We ran PBEsol on tetragonal Y$_{2}$Pd$_{2}$Pb (#127) and found that its N(E) within ~0.4 eV of E$_{F}$ is 0.540 states/eV per atom.
We ran PBE on CrReO6 (P21/m) (remark: doubtful) and found that its N(E) within ~0.4 eV of E$_{F}$ is 0.261 states/eV per atom.
When Ga incorporated on the Sn sublattice in trigonal SnGe$_{5}$ (#156) (1/4 substitution) is calculated with LAK, the N(E) within ~0.4 eV of E$_{F}$ is 0.108 states/eV per atom.
We ran LDA on Zn substituting for Fe in FeCoSi4 (R-3m) (1 in 4) and found that its N(E) within ~0.4 eV of E$_{F}$ is 0.452 states/eV per atom.
When orthorhombic Cu$_{2}$Al$_{3}$ (#71) is calculated with PBE+D4, the N(E) within ~0.4 eV of E$_{F}$ is 0.351 states/eV per atom.
When tetragonal LiCaMg$_{2}$ (#123) is calculated with PBE, the N(E) within ~0.4 eV of E$_{F}$ is 0.618 states/eV per atom.
We ran PBE on orthorhombic Rb$_{2}$Bi$_{3}$ (#69) and found that its N(E) within ~0.4 eV of E$_{F}$ is 0.407 states/eV per atom.
When a neutral Ru vacancy in cubic Ru$_{3}$RhAl$_{4}$ (#229) (simulation box of 32 atoms) is calculated with vdW-DF-cx, the N(E) within ~0.4 eV of E$_{F}$ is 0.607 states/eV per atom.
We ran PBE on a neutral Ir vacancy (site 1 of 2) in VIr3 (I4/mmm) (32-atom cell) and found that its N(E) within ~0.4 eV of E$_{F}$ is 0.881 states/eV per atom.
When Zn substituting for Pt (site 1 of 2) in Fe3Pt4Ni5 (Pmmm) (25% Zn) is calculated with r²SCAN, the N(E) within ~0.4 eV of E$_{F}$ is 0.614 states/eV per atom, the spin polarization around the Fermi energy is -53.50 %, the total magnetic moment per cell is 14.41 μ_B and the highest spin moment of any atom is 3.377 μ_B.
We ran AM05 on Zn substituting for Si (next to 3 Ni and 6 Pd) in Pd3Ni3GeSi2 (P3) (1 in 6) and found that its N(E) within ~0.4 eV of E$_{F}$ is 0.373 states/eV per atom.
When a neutral C interstitial in hexagonal NbMo$_{2}$CN$_{2}$ (#187) (simulation box of 24 atoms) is calculated with PBE, the N(E) within ~0.4 eV of E$_{F}$ is 0.287 states/eV per atom.
We ran PBE on Pb incorporated on the Ta sublattice in hexagonal TaP (#187) (1/18 substitution) and found that its N(E) within ~0.4 eV of E$_{F}$ is 0.295 states/eV per atom.
We ran PBE on neutral Ge on the C site in monoclinic Si$_{3}$CGe$_{2}$ (#8) (simulation box of 30 atoms) and found that its N(E) within ~0.4 eV of E$_{F}$ is 0.075 states/eV per atom.
When a neutral Si vacancy in monoclinic WGeSi (#12) (simulation box of 36 atoms) is calculated with r²SCAN, the N(E) within ~0.4 eV of E$_{F}$ is 0.292 states/eV per atom.
We ran PBE on SrPb3 (Pm-3m) (remark: doubtful) and found that its N(E) within ~0.4 eV of E$_{F}$ is 0.503 states/eV per atom.
We ran r2SCAN+D3(BJ) on Br substituting for Te (site 1 of 3) in MoVSeTe3 (P3m1) (1 in 12) (remark: doubtful: the average over energy may be far from the value at the Fermi level itself, and can even change the other way) and found that its N(E) within ~0.4 eV of E$_{F}$ is 0.469 states/eV per atom.
We ran r²SCAN on a neutral P interstitial in rhombohedral InP$_{3}$ (#166) (simulation box of 32 atoms) and found that its N(E) within ~0.4 eV of E$_{F}$ is 0.104 states/eV per atom.
When Ag incorporated on the Ru sublattice (8-fold site) in monoclinic Ru$_{3}$Ga$_{4}$ (#12) (doped with 16.7% silver and biaxially strained by -0.5% in the (100) plane) is calculated with PBEsol, the N(E) within ~0.4 eV of E$_{F}$ is 0.647 states/eV per atom.
When tetragonal In$_{3}$AsP$_{2}$ (#99) is calculated with PBE, the N(E) within ~0.4 eV of E$_{F}$ is 0.385 states/eV per atom.
When neutral Si on the Ni site in CaF2-type NiSi$_{2}$ (simulation box of 24 atoms) is calculated with LDA, the N(E) within ~0.4 eV of E$_{F}$ is 0.289 states/eV per atom.
When tetragonal PbSiGe$_{2}$ (#115) is calculated with PBEsol, the N(E) within ~0.4 eV of E$_{F}$ is 0.138 states/eV per atom, the ω$_{max}$(Γ) of the simulation cell is 349.3 cm⁻¹ and the E$_{mix}$ (ref. SiGe and PbGe, both F$\bar{4}$3m) is 73.10 meV per atom.
When Cl incorporated on the S sublattice (next to 3 Mo) in trigonal TiMoS$_{2}$Te$_{2}$ (#156) (1/8 substitution) is calculated with rev-vdW-DF2, the N(E) within ~0.4 eV of E$_{F}$ is 0.639 states/eV per atom.
We ran LDA on Cl substituting for C in Zr2CS MAX phase (P63/mmc) (1 in 8) and found that its N(E) within ~0.4 eV of E$_{F}$ is 0.367 states/eV per atom.